* dissociation of adsorbed CCCHCO into adsorbed CCHCC and O on Cu(111): r²SCAN+rVV10//rev-vdW-DF2 (remark: the same calculation in rev-vdW-DF2 missed its lab check) forward barrier E_a,fwd, referenced to the adsorbed reactant 1.96 eV
* amorphous In-Ga oxide (In:Ga = 3:1), O atom (bonded to 4 In; 3.52 Å from the defect) at an O vacancy holding one H (charge +1; as H on metal; the missing O was bonded to 3 In; nearest metals In at 2.0 Å, In at 2.1 Å, In at 2.2 Å, In at 3.7 Å and In at 3.7 Å): r²SCAN (remark: such values missed their lab check; a learned potential made the glass; the sign means little, as η is near 1) NQCC C_Q for ¹⁷O 2.59 MHz, asymmetry parameter of the nuclear quadrupole interaction 0.92
* amorphous Ga-Zn oxide (Ga:Zn = 1:2), Zn atom (bonded to 4 O; 3.40 Å from the defect) at an O vacancy (charge 0; the missing O was bonded to 2 Ga and 1 Zn; nearest metals Ga at 1.6 Å, Ga at 1.6 Å, Zn at 2.9 Å, Zn at 3.4 Å and Zn at 3.4 Å): r²SCAN (remark: such values missed their lab check; a learned potential made the glass; includes a lasting rearrangement of the glass) ⁶⁷Zn quadrupolar coupling constant C_Q -40.0 MHz, asymmetry parameter of the nuclear quadrupole interaction 0.15
* intermediate in the aqueous cleavage of the Si-H bond of SiH(SiH3)2-H (a cluster model of silicon) by HF2⁻, 3 further explicit waters, etchant at 1 mol/L, associative path; at this point: adduct: B3LYP-D4/C-PCM Si-H bond distance (bond to the leaving group) 1.492 angstrom, internuclear separation R(Si–F) of the new bond 1.928 angstrom, bond angle between the newly attached and departing groups 86 deg
* interstitial H near the a-Al2O3/a-SiO2 interface, 3.5 Å inside a-SiO2 from interface 2, coordinated by 1 O (q = +1) or 2 Al (q = -1): TASK (remark: one site in one model; shallow levels aren't counted; its depth differs with its charge) stable charge state at the VBM of amorphous Al2O3 1 e, q(E_F = E_CBM), a-Al2O3 -1 e
* low-density a-InGaZnO4 model with ρ = 5.24 g·cm⁻³, In atom (bonded to 5 O at 2.08 to 2.19 Å), quenched sample no. 6, free of defects: r²SCAN with semicore states (remark: such values missed their lab check, which had only other elements; a learned potential made the glass; the sign means little, as η is near 1) ¹¹⁵In quadrupolar coupling constant C_Q -268 MHz
* amorphous 2:1:1 indium-gallium-zinc oxide, O atom (bonded to 2 In and 2 Ga; to 2 In and 1 Ga without the defect; 2.78 Å from the defect) at an O vacancy holding one H (charge -1; as H on metal; the missing O was bonded to 2 In and 2 Zn; nearest metals Zn at 1.5 Å, Zn at 2.1 Å, In at 2.5 Å, In at 2.5 Å and In at 2.9 Å): HSE06 on r²SCAN geometries (remark: such values missed their lab check; a learned potential made the glass; it may ionize in a larger cell; metals trap two of the electrons, and in HSE06 such forms are almost never as stable as charge +1; includes a lasting rearrangement of the glass) NQCC C_Q for ¹⁷O -2.98 MHz
* amorphous In-Ga-Zn oxide (In:Ga:Zn = 1:1:2), O atom (neighbours Zn at 1.93 Å (which has 4 O), In at 2.08 Å (5 O), In at 2.17 Å (6 O); 3.85 Å from the defect) at an O vacancy holding two H (charge 0; as two H on metals; the missing O was bonded to 3 In and 1 Zn; nearest metals In at 2.1 Å, Zn at 2.3 Å, In at 2.5 Å, In at 2.6 Å and Zn at 3.4 Å): r²SCAN (remark: such values missed their lab check; a learned potential made the glass; includes a lasting rearrangement of the glass) NQCC C_Q for ¹⁷O 4.29 MHz, asymmetry parameter of the nuclear quadrupole interaction 0.49
* reaction Sc(cyclo[CCHCHCHCH])(Me-amd)(Cp)* → Sc(Me-amd)(Cp)* + cyclo[CCHCHCHCH]* on Al/Sc-terminated Al3Sc(111), Me-amd: N,N'-dimethylacetamidinate: harmonic transition-state theory on RPBE//rev-vdW-DF2 log10 of the forward rate coefficient in s⁻¹ at 200 °C 7.1, log10 of the forward rate coefficient in s⁻¹ at 300 °C 8.0, log10 of the forward rate coefficient in s⁻¹ at 400 °C 8.6, log10 of the reverse rate constant in s⁻¹ at 300 °C, per site at unit coverages 6.6
* AlCpI2 adsorbed on Al-terminated γ-TiAl(110): rev-vdW-DF2 (remark: this method missed its lab check on binding energies; some starts fell apart, so it may be short-lived) free energy of adsorption with harmonic vibrational contributions at 200 °C and 10 Pa -0.57 eV, free energy of adsorption with harmonic vibrational contributions at 300 °C and 10 Pa -0.30 eV, free energy of adsorption with harmonic vibrational contributions at 400 °C and 10 Pa -0.03 eV
* bare ruthenium(0001), tetrakis(dimethylamido)hafnium adsorbed on a full inhibitor layer of chlorotrimethylsilane (bound by SiMe3Cl → SiC3H8Cl* + ½ H2; 1.9 per nm²), less one molecule per cell,, cell footprint 1.57 nm²: transition-state theory on optB88-vdW//r²SCAN+rVV10 (remark: not checked against measurements; the inhibitors move aside, over an unknown barrier; the reference layer relaxed to a lower form; with estimated vibrations) Arrhenius activation energy E_a,des for desorption of the intact molecule, T = 250 °C 1.80 eV, log10[k_des,mol (s⁻¹)] at 150 °C 2.1, log10[k_des,mol (s⁻¹)] at 250 °C 6.2, log10[k_des,mol (s⁻¹)] at 350 °C 9.0
* amorphous Ga2O3, O atom (bonded to 3 Ga at 1.82 to 1.91 Å), defect-free, quenched sample 1: HSE06 on r²SCAN geometries (remark: such values missed their lab check; a learned potential made the glass) NQCC C_Q for ¹⁷O 6.38 MHz
* TaN (P-6m2), cleavage on the (0001) plane, WC-type structure, with a stepped cut in a cell of 2.94 × 5.09 Å: r²SCAN (remark: not checked against measurements; r2SCAN probably overstates the clean faces' magnetism) relaxed W_sep (two-surface total, lowest-energy r2SCAN geometry found) 7.03 J/m2
* Pd_4 on clean W-terminated WC(0001), unreacted adsorbed state: GGA-PBEsol (remark: the same calculation in r2SCAN+rVV10 missed its lab check; a larger cell may hold a lower, longer shape) energy of the heaped or upright form less the flat-lying form 2.00 eV
* dissociative ionization of gaseous Rh(SiH3)(CO) to Rh(CO)⁺ + SiH3 + 2e⁻ by electron impact: CCSD(T)//ωB97X-D3(BJ) (remark: not checked against measurements; a large triples correction) reaction threshold energy from thermochemistry at 0 K 10.84 eV
* an adatom of Ti on free-standing monolayer GaS: r²SCAN+rVV10 (remark: not checked against measurements) neutral defect formation energy (hcp titanium reference) 2.18 eV
* Si(001)-(2×1)-Cl surface, reaction PH3(g) + Cl* → PH2* + HCl(g) (exchange with a surface group; the two bonds swap partners) at a surface Ge atom next to Si, cell cross-section 2.36 nm² parallel to the surface: HSE06-D3(BJ)//r²SCAN+rVV10 (remark: not checked against measurements) adsorption energy before reaction (negative if bound) -0.17 eV, E(separated products) − E(separated reactants) 0.08 eV, E(adsorbed products) − E(separated reactants), before desorption 0.33 eV
* non-crystalline SiO2 carrying 4.1 OH per nm² of surface, N atom (in C12H31MoN4; bonded to 2 C and Mo) of reacted Mo(NtBu)2(NMe2)2 (turned into C12H31MoN4 (with H from the slab, on O)), θ = 0.34 nm⁻²: HSE06 ΔSCF on r²SCAN+rVV10 geometries (remark: its lab check passed, but had no case like this; one small patch, and a learned potential made the glass; the surface is metastable, as it has a lower form; other products may be lower) N 1s BE (vs. E_vac of the adsorbate-free surface, one-point calibration to experiment) 403.03 eV
* Al-terminated Al3Ta(110) with an adlayer of (CH3)3CN, 1.86 nm² of surface per periodic cell: rev-vdW-DF2 (remark: the surface itself rearranges; at best metastable in rev-vdW-DF2; lies above a mixture of thinner and denser layers in rev-vdW-DF2; may be far too high, as forms that rebuild the surface were set aside) work function for an areal density of 4.8 adsorbates per nm² 3.67 eV
* Si(100)-(2×1) slab fully F-capped at the dimers, one F per dimer atom, etch step (*Ge)(*Si)SiF2 + HF(g) → (*Si)SiF3 + *GeH (HF breaking the Si-Ge back bond; once the site has reacted with 1 F2; Ge in place of one of the site's Si neighbours), simulation cell with a 1.18 nm² cross-section parallel to the surface: transition-state theory on r²SCAN+rVV10 (remark: this method missed its lab check on barriers) log10 of the pseudo-first-order rate constant in s⁻¹ per free site, from the gas at 1 Torr and 25 °C -12.3, log10 of the pseudo-first-order rate constant in s⁻¹ per free site, from the gas at 1 Torr and 250 °C -5.9, log10 of the pseudo-first-order rate constant in s⁻¹ per free site, from the gas at 1 Torr and 600 °C -2.4, log10 k (k in s⁻¹) at 25 °C, starting from the adsorbed state -8.3, log10 k (k in s⁻¹) at 250 °C, starting from the adsorbed state 0.4, log10 k (k in s⁻¹) at 600 °C, starting from the adsorbed state 5.1
* monoclinic O3W (P21/c), point defect Si_i: r²SCAN closest silicon–oxygen distance, charge state +4 1.66 angstrom
* aqueous [Cu(NO2)(H2O)5]⁺, octahedral, doublet, ligand bound by 1 N; ligand, in any protonation state: nitrite: ωB97M-V/SMD//B3LYP-D4 with no outer waters Wiberg index of the copper–nitrogen bond to the ligand 0.30, lowest Cu–H2O bond order (Wiberg) 0.07, greatest Cu–O_w Wiberg index among the water ligands 0.15
* bare molybdenum(110), inhibitor layer of thiophene (bound by thiophene → C4H4S*), cell footprint 1.54 nm²: rev-vdW-DF2//r²SCAN+rVV10 (remark: r2SCAN+rVV10 missed its lab check on layers' densities and losses; a denser layer of further products may form) reaction energy per molecule for raising the grafting density from 2 to 2.6 nm⁻² -3.89 eV
* amorphous 2:1:3 indium-gallium-zinc oxide, O atom (bonded to 2 In and 2 Ga; 3.59 Å from the defect) at an O vacancy holding one H (charge +1; as H on metal; the missing O was bonded to 2 In, 1 Ga and 1 Zn; nearest metals In at 2.1 Å, In at 2.3 Å, Ga at 2.3 Å, Zn at 3.0 Å and Zn at 3.4 Å): r²SCAN (remark: not checked against measurements; a learned potential made the glass; without the cell's charged background, about 0.2 eV higher per unit of positive charge; with the core hole its sign may differ) initial-state contribution to the O 1s binding energy shift from the average over O atoms in the defect-free film -0.15 eV, initial-state oxygen 1s core-electron binding energy minus that of the same atom without the defect 0.07 eV